Within PET-MAD-S 1.6 (machine-learned potential), CdHg3Mg4S2Se6 in Cm (+1% uniaxial strain along [010]) is found to have a cell volume per atom of 27.1 Å³/atom.
Within DFT (r2SCAN), Al₆P₂AsSb₃ in P3m1 is found to have a conduction-band effective mass of 0.25 m0.